Li2MgTiO4 (Aem2, no. 39); r2SCAN; cell volume per atom: 8.8 Å3/atom